Calculated properties

At the r2SCAN+rVV10 level, w-GaN with 18.8% Si and 6.25% compensating vacancies on the cation sublattice (fully relaxed, single Ga₃₆Si₉N₄₈ SQS, single domain) shows a clamped-ion term e33^(0) of -0.78 C/m², an ionic contribution to the piezoelectric coefficient e33 of 1.60 C/m² and a clamped-ion C33 of 491 GPa.

According to r2SCAN+rVV10, wurtzite AlN with Sc on 27.1% of the cation sites ((0001) film at +1% biaxial strain, one quasi-random Al35Sc13N48 cell, single domain) has a clamped-ion term e33^(0) of -0.44 C/m², an ionic contribution to the piezoelectric coefficient e33 of 3.01 C/m² and a clamped-ion C33 of 367 GPa.

According to r2SCAN+rVV10, wurtzite-structure ZnO ((0001) thin film under +3% epitaxial strain, equal biaxial, single domain) has a clamped-ion term e33^(0) of -0.57 C/m², an ionic contribution to the piezoelectric coefficient e33 of 2.41 C/m² and a clamped-ion C33 of 268 GPa.

According to r2SCAN+rVV10, wurtzite-type GaN with yttrium substituted on 33.3% of the cation sites ((0001) film, -1% biaxial strain, one Ga₃₂Y₁₆N₄₈ SQS, single-domain) has a clamped-ion term e33^(0) of -0.86 C/m², an ionic contribution to the piezoelectric coefficient e33 of 2.49 C/m² and a clamped-ion C33 of 344 GPa.

According to r2SCAN+rVV10, wurtzite-type GaN with boron substituted on 16.7% of the cation sites ((0001) film, +2% biaxial strain, one Ga₄₀B₈N₄₈ SQS, single-domain) has a clamped-ion term e33^(0) of -0.79 C/m², an ionic contribution to the piezoelectric coefficient e33 of 1.74 C/m² and a clamped-ion C33 of 495 GPa.

According to r2SCAN+rVV10, Pca2_1 Hf₀.₅Zr₀.₅O₂:(La,Si) with 6.25% La and 3.12% Si on the cation sublattice and 1.56% charge-compensating V_O on the O sublattice (fully relaxed, one Zr₁₅Hf₁₄La₂SiO₆₃ special quasirandom structure (SQS), single-domain, x_1 along the long axis and x_3 along P, with P referenced to fluorite) has a clamped-ion term e33^(0) of 0.53 C/m², an ionic contribution to the piezoelectric coefficient e33 of -1.63 C/m² and a clamped-ion C33 of 420 GPa.

At the r2SCAN+rVV10 level, polar orthorhombic (Pca21) ZrO2 with La on 6.25% of the cation sites and compensating vacancies on 1.56% of the O sites ((001) film at -2% biaxial strain, one quasi-random Zr30La2O63 cell, single domain, axis 1 the long one and 3 along the polarization as counted from fluorite) (remark: functionals disagree widely) shows a clamped-ion term e33^(0) of 0.64 C/m² and an ionic contribution to the piezoelectric coefficient e33 of -1.55 C/m².

According to r2SCAN+rVV10, wurtzite GaN alloyed with Ca and Hf at 8.33% and 8.33% of the cation sites, respectively (fully relaxed, single Ga₄₀Ca₄Hf₄N₄₈ SQS, single domain) has a clamped-ion term e33^(0) of -0.84 C/m², an ionic contribution to the piezoelectric coefficient e33 of 1.96 C/m² and a clamped-ion C33 of 405 GPa.

According to r2SCAN+rVV10, wurtzite AlN with Li on 16.7% of the cation sites and Ta on 16.7% of the cation sites (stress-free, one quasi-random Al32Li8Ta8N48 cell, single domain) (remark: functionals disagree widely) has a clamped-ion term e33^(0) of -0.31 C/m² and an ionic contribution to the piezoelectric coefficient e33 of 3.77 C/m².

At the r2SCAN+rVV10 level, ZrO₂:(Ga,Ta) in the polar Pca2₁ phase, on 12.5% and 12.5% of cation sites respectively (fully relaxed, one Zr₂₄Ga₄Ta₄O₆₄ special quasirandom structure (SQS), single-domain, x_1 along the long axis and x_3 along P, with P referenced to fluorite) (remark: linear only in small strains; functionals disagree widely) shows a clamped-ion term e33^(0) of 0.58 C/m² and an ionic contribution to the piezoelectric coefficient e33 of -4.50 C/m².

According to r2SCAN+rVV10, wurtzite AlN alloyed with Sr and Zr at 25% and 25% of the cation sites, respectively (fully relaxed, single Al₂₄Sr₁₂Zr₁₂N₄₈ SQS, single domain) has a clamped-ion term e33^(0) of -0.51 C/m², an ionic contribution to the piezoelectric coefficient e33 of 2.50 C/m² and a clamped-ion C33 of 310 GPa.

At the r2SCAN+rVV10 level, wurtzite-type ZnO with magnesium on 50% of the cation sites, segregated to every second (0001) plane (monodomain state, Zn₂₄Mg₂₄O₄₈ cell at its equilibrium lattice parameters) shows a clamped-ion term e33^(0) of -0.36 C/m², an ionic contribution to the piezoelectric coefficient e33 of 1.92 C/m² and a clamped-ion C33 of 282 GPa.

At the r2SCAN+rVV10 level, wurtzite-type AlN with gadolinium substituted on 8.33% of the cation sites ((0001) film, +1% biaxial strain, one Al₄₄Gd₄N₄₈ SQS, single-domain) shows a clamped-ion term e33^(0) of -0.43 C/m², an ionic contribution to the piezoelectric coefficient e33 of 2.24 C/m² and a clamped-ion C33 of 421 GPa.

At the r2SCAN+rVV10 level, w-ZnO with 8.33% Al and 4.17% compensating vacancies on the cation sublattice (fully relaxed, single Zn₄₂Al₄O₄₈ SQS, single domain) shows a clamped-ion term e33^(0) of -0.61 C/m², an ionic contribution to the piezoelectric coefficient e33 of 1.94 C/m² and a clamped-ion C33 of 315 GPa.

At the r2SCAN+rVV10 level, wurtzite-type GaN with scandium substituted on 16.7% of the cation sites ((0001) film, +1% biaxial strain, one Ga₄₀Sc₈N₄₈ SQS, single-domain) shows a clamped-ion term e33^(0) of -0.84 C/m², an ionic contribution to the piezoelectric coefficient e33 of 2.28 C/m² and a clamped-ion C33 of 394 GPa.

At the r2SCAN+rVV10 level, polar orthorhombic (Pca21) HfO2 with Ce on 6.25% of the cation sites ((111) film at -2% biaxial strain, one quasi-random Hf30Ce2O64 cell, single domain, axis 1 the long one and 3 along the polarization as counted from fluorite) shows a clamped-ion term e33^(0) of 0.63 C/m², an ionic contribution to the piezoelectric coefficient e33 of -2.44 C/m² and a clamped-ion C33 of 469 GPa.

At the r2SCAN+rVV10 level, wurtzite-type Al₀.₇₅Sc₀.₂₅N with yttrium substituted on 16.7% of the cation sites ((0001) film, +3% biaxial strain, one Al₂₈Sc₁₂Y₈N₄₈ SQS, single-domain) shows a clamped-ion term e33^(0) of -0.28 C/m², an ionic contribution to the piezoelectric coefficient e33 of 3.68 C/m² and a clamped-ion C33 of 318 GPa.

At the r2SCAN+rVV10 level, wurtzite AlN alloyed with Mg and Ti at 12.5% and 12.5% of the cation sites, respectively (fully relaxed, single Al₃₆Mg₆Ti₆N₄₈ SQS, single domain) shows a clamped-ion term e33^(0) of -0.50 C/m², an ionic contribution to the piezoelectric coefficient e33 of 2.46 C/m² and a clamped-ion C33 of 415 GPa.

At the r2SCAN+rVV10 level, Pca2_1 Hf₀.₅Zr₀.₅O₂:(Y,Gd) with 6.25% Y and 6.25% Gd on the cation sublattice and 3.12% charge-compensating V_O on the O sublattice (fully relaxed, one Hf₁₄Zr₁₄Y₂Gd₂O₆₂ special quasirandom structure (SQS), single-domain, x_1 along the long axis and x_3 along P, with P referenced to fluorite) shows a clamped-ion term e33^(0) of 0.51 C/m², an ionic contribution to the piezoelectric coefficient e33 of -1.30 C/m² and a clamped-ion C33 of 420 GPa.

According to r2SCAN+rVV10, wurtzite AlN alloyed with Mg and Ti at 16.7% and 16.7% of the cation sites, respectively ((0001) film, 0% biaxial strain, one Al₃₂Mg₈Ti₈N₄₈ SQS, single-domain) has a clamped-ion term e33^(0) of -0.55 C/m², an ionic contribution to the piezoelectric coefficient e33 of 2.45 C/m² and a clamped-ion C33 of 399 GPa.

At the r2SCAN+rVV10 level, polar orthorhombic (Pca21) ZrO2 with Nb on 12.5% of the cation sites and N on 6.25% of the anion sites (stress-free, one quasi-random Zr28Nb4O60N4 cell, single domain, axis 1 the long one and 3 along the polarization as counted from fluorite) shows a clamped-ion term e33^(0) of 0.66 C/m², an ionic contribution to the piezoelectric coefficient e33 of -2.20 C/m² and a clamped-ion C33 of 433 GPa.

According to r2SCAN+rVV10, polar orthorhombic (Pca21) Hf0.5Zr0.5O2 with uncompensated vacancies on 4.69% of the O sites (stress-free, one quasi-random Hf16Zr16O61 cell, single domain, axis 1 the long one and 3 along the polarization as counted from fluorite) has a clamped-ion term e33^(0) of 0.65 C/m², an ionic contribution to the piezoelectric coefficient e33 of -2.67 C/m² and a clamped-ion C33 of 411 GPa.

At the r2SCAN+rVV10 level, wurtzite-type Zn₀.₆₇Mg₀.₃₃O with strontium substituted on 8.33% of the cation sites (fully relaxed, single Zn₂₈Mg₁₆Sr₄O₄₈ SQS, single domain) shows a clamped-ion term e33^(0) of -0.45 C/m², an ionic contribution to the piezoelectric coefficient e33 of 2.01 C/m² and a clamped-ion C33 of 269 GPa.

According to r2SCAN+rVV10, polar orthorhombic (Pca21) Hf0.5Zr0.5O2 with Lu on 3.12% of the cation sites and Ta on 3.12% of the cation sites (stress-free, one quasi-random Hf15Zr15LuTaO64 cell, single domain, axis 1 the long one and 3 along the polarization as counted from fluorite) has a clamped-ion term e33^(0) of 0.64 C/m², an ionic contribution to the piezoelectric coefficient e33 of -2.16 C/m² and a clamped-ion C33 of 438 GPa.

At the r2SCAN+rVV10 level, polar orthorhombic (Pca21) ZrO2 with Zn on 3.12% of the cation sites and compensating vacancies on 1.56% of the O sites (stress-free, one quasi-random Zr31ZnO63 cell, single domain, axis 1 the long one and 3 along the polarization as counted from fluorite) shows a clamped-ion term e33^(0) of 0.62 C/m², an ionic contribution to the piezoelectric coefficient e33 of -2.14 C/m² and a clamped-ion C33 of 416 GPa.

According to r2SCAN+rVV10, yttrium-doped ZrO₂ in the polar Pca2_1 phase, Y on 12.5% of cation sites with compensating V_O on 3.12% of O sites (film orientation (001), biaxial strain +2%, alloy model: one Zr₂₈Y₄O₆₂ SQS, domain state: single, tensor axes: 1 = long axis, 3 = P direction from the fluorite reference) (remark: a more distorted form of the stress-free polar phase is lower) has a clamped-ion term e33^(0) of 0.50 C/m², an ionic contribution to the piezoelectric coefficient e33 of -2.22 C/m² and a clamped-ion C33 of 389 GPa.

According to r2SCAN+rVV10, polar orthorhombic (Pca21) Hf0.5Zr0.5O2 with Tb on 12.5% of the cation sites and compensating vacancies on 3.12% of the O sites (stress-free, one quasi-random Hf14Zr14Tb4O62 cell, single domain, axis 1 the long one and 3 along the polarization as counted from fluorite) (remark: functionals disagree widely) has a clamped-ion term e33^(0) of 0.50 C/m² and an ionic contribution to the piezoelectric coefficient e33 of -1.30 C/m².

According to r2SCAN+rVV10, HfO₂:(Al,Ta) in the polar Pca2₁ phase, on 12.5% and 12.5% of cation sites respectively (fully relaxed, one Hf₂₄Al₄Ta₄O₆₄ special quasirandom structure (SQS), single-domain, x_1 along the long axis and x_3 along P, with P referenced to fluorite) has a clamped-ion term e33^(0) of 0.52 C/m², an ionic contribution to the piezoelectric coefficient e33 of -2.71 C/m² and a clamped-ion C33 of 470 GPa.

According to r2SCAN+rVV10, polar orthorhombic (Pca21) ZrO2 with Ge on 12.5% of the cation sites, with the dopants clustered on neighbouring sites (stress-free, Zr28Ge4O64 cell, single domain, axis 1 the long one and 3 along the polarization as counted from fluorite) has a clamped-ion term e33^(0) of 0.50 C/m², an ionic contribution to the piezoelectric coefficient e33 of -2.49 C/m² and a clamped-ion C33 of 439 GPa.

According to r2SCAN+rVV10, w-Al₀.₇₅Sc₀.₂₅N with 12.5% Ge and 4.17% compensating vacancies on the cation sublattice (fully relaxed, single Al₂₈Sc₁₂Ge₆N₄₈ SQS, single domain) has a clamped-ion term e33^(0) of -0.48 C/m², an ionic contribution to the piezoelectric coefficient e33 of 2.62 C/m² and a clamped-ion C33 of 394 GPa.

According to r2SCAN+rVV10, the polar Pca2₁ phase of HfO₂ with 6.25 cat.% Ti (film orientation (111), biaxial strain 0%, alloy model: one Hf₃₀Ti₂O₆₄ SQS, domain state: single, tensor axes: 1 = long axis, 3 = P direction from the fluorite reference) has a clamped-ion term e33^(0) of 0.64 C/m², an ionic contribution to the piezoelectric coefficient e33 of -2.23 C/m² and a clamped-ion C33 of 456 GPa.

According to r2SCAN+rVV10, wurtzite Al0.67Sc0.33N with La on 16.7% of the cation sites (stress-free, one quasi-random Al24Sc16La8N48 cell, single domain) has a clamped-ion term e33^(0) of -0.60 C/m², an ionic contribution to the piezoelectric coefficient e33 of 2.70 C/m² and a clamped-ion C33 of 325 GPa.